Calculated properties

Crystal & Symmetry & System & Theory & Remark & Result & experimental value \\
\hline
Cu$_2$CdSnS$_2$Se$_2$ & Pc & - & DFT-PBEsol & - & configurational energy (Fmm2 ordering taken as zero) -2.184 meV per atom & - \\
Mo$_{12}$IrRh$_3$ & Fm$\bar{3}$ & - & SevenNet-0 (machine-learned potential) & - & bulk modulus B$_0$ 275 GPa & - \\
C$_2$H$_7$N$_3$O$_2$ & P$\bar{1}$ & - & rev-vdW-DF2 & - & electron effective mass m* 3.57 mₑ & - \\
Ir7In & Fm-3m & - & PET-OMAD-S (machine-learned potential) & - & heat of formation 0.03 eV per atom & - \\
AgSc$_2$AsSe$_2$ & I$\bar{4}$m2 & - & DFT-HSE06 & - & computed smallest valence-to-conduction band gap at the same k-point 2.424 eV; reciprocal of the direction-averaged inverse hole effective mass 0.987 mₑ & - \\
SrAu$_2$B$_2$ & Fddd & with the lattice vectors of SrIr$_2$B$_2$ & DFT (LDA) & - & N(E) within ~0.2 eV of E$_F$ 0.351 states/eV per atom & - \\
Sr$_2$Cu$_2$BiSb & P$\bar{4}$m2 & - & DFT-HSE06 & - & computed smallest valence-to-conduction band gap at the same k-point 0.322 eV; isotropic shear modulus μ (Hill approximation) 14.20 GPa; Hill-averaged Young's modulus 38.60 GPa; single-crystal elastic constant C11 66.78 GPa; single-crystal elastic constant C12 50.59 GPa; single-crystal elastic constant C13 19.87 GPa & - \\
Be$_4$CdSe$_5$ & P3m1 & - & SevenNet-0 (machine-learned potential) & - & single-crystal elastic constant C44 21.16 GPa; Hill-averaged Poisson ratio 0.306; polycrystalline longitudinal sound velocity 4.626 km s⁻¹; aggregate shear-wave velocity V$_S$ 2.446 km s⁻¹; elastic Debye temperature θ$_D$ 301.8 K & - \\
ZnSn2O3 & P4mm & - & r2SCAN+D3(BJ) & - & reciprocal of the direction-averaged inverse hole effective mass 0.777 mₑ & - \\
CdSnAs$_2$ & Pmn2$_1$ & - & DFT-HSE06 & doubtful: it includes the strain energy of another functional's geometry & configurational energy (I$\bar{4}$2d ordering taken as zero) 53.98 meV per atom & - \\
Ti2VMoS8 & Pmm2 & - & r2SCAN+rVV10 & - & heat of formation -1.22 eV per atom & - \\
YAlGeO5 & Pbam & +1.12% shear strain between [100] and [001] & DFT-r2SCAN & doubtful & reciprocal of the direction-averaged inverse hole effective mass 1.771 mₑ & - \\
InAl3STe5 & Cm & - & DFT (LDA) & - & electron effective mass m* 0.29 mₑ & - \\
Co$_3$Ni & R$\bar{3}$m & under biaxial strain of +3% in the (0001) plane & AM05 & - & mean atomic volume 10.8 Å^3/atom & - \\
cubic SrTiO$_3$ & - & - & DD-r2SCANH & - & computed E$_g$ 3.78 eV & band gap = 3.3 eV (perovskite) \\
Eu4Sb2O & I4/mmm & +2.4% biaxial strain in the (001) plane & DFT-PBEsol & - & mean atomic volume 27.7 Å^3/atom & - \\
Ti$_8$SiGeC$_4$S$_2$ & Imm2 & - & DFT-r2SCAN & - & lattice parameter along the a axis 3.134 Å; b 24.09 Å; unit cell dimension c 5.438 Å; ρ 4.820 g/cm3; average nearest-neighbor distance 2.254 Å; shortest Ti–neighbor distance in the first coordination shell 2.129 Å & - \\
TaNbPt & P4/nmm & - & DFT-r2SCAN & - & ρ 15.11 g/cm3; average nearest-neighbor distance 2.735 Å; lattice parameter along the a axis 3.351 Å; unit cell dimension c 9.179 Å; average nearest-neighbor distance at the 14-coordinate Pt site 2.978 Å & - \\
MgYPd4SnPb & C2/m & at 5 GPa & mBEEF & - & N(E) within ~0.4 eV of E$_F$ 0.391 states/eV per atom & - \\
Zr2V4Mo2Si3Ge & C2 & - & DFT-PBEsol & - & mean atomic volume 15.0 Å^3/atom & - \\
AgAuSnO2 & C2/c & - & DFT-r2SCAN & - & bulk modulus B$_0$ 63 GPa & - \\
KRuO3 & P21/m & - & DFT-r2SCAN & - & heat of formation -1.38 eV per atom & - \\
Lu$_3$ZnN & P4/mmm & - & DFT-PBEsol & without LO-TO splitting & highest Γ-point phonon frequency 347 cm⁻¹ & - \\
GaB$_3$N$_3$P & Imm2 & - & r2SCAN-L & doubtful & N(E) within ~0.2 eV of E$_F$ 0.295 states/eV per atom & - \\
UPt$_2$P$_2$ & P4/nmm & - & DFT (LDA) & - & net spin moment 0.48 μB per atom & - \\
Ga$_2$AlB$_2$As$_5$ & Cm & under biaxial strain of +1% in the (010) plane & DFT-r2SCAN & - & electron effective mass m* 0.34 mₑ & - \\
Fe6PtPdAg2 & P4mm & - & DFT-PBEsol & - & N(E) within ~0.2 eV of E$_F$ 0.860 states/eV per atom; near-E$_F$ spin polarization -52.92 %; maximum local spin moment 2.916 Bohr magnetons & - \\
ZrTa$_2$TiO$_8$ & P2/m & under 7.5 GPa pressure & PBEsol+DMFT & - & largest lasting magnetic moment of any d shell in the paramagnetic regime 0.812 Bohr magnetons; max. instantaneous d moment 1.350 Bohr magnetons; mass enhancement factor 2.092 & - \\
FeNi$_2$ & P$\bar{3}$m1 & - & EAM (force field) & - & frequency of the lowest Γ-point optical mode (negative values denote imaginary frequencies) 105.0 cm⁻¹ & - \\
La$_2$AuCdSi$_2$ & P$\bar{6}$m2 & - & SevenNet-0 (machine-learned potential) & - & single-crystal elastic constant C44 23.55 GPa; Hill-averaged Poisson ratio 0.367; polycrystalline longitudinal sound velocity 3.754 km s⁻¹; aggregate shear-wave velocity V$_S$ 1.722 km s⁻¹; elastic Debye temperature θ$_D$ 198.8 K & - \\
Rb$_3$CoH$_6$ & Fm$\bar{3}$m & - & AM05 & - & bulk modulus B$_0$ 25 GPa & - \\
BaBi2HfO6 & R3 & - & DFT (LDA) & doubtful: it includes the strain energy of another functional's geometry & heat of formation -2.44 eV per atom & - \\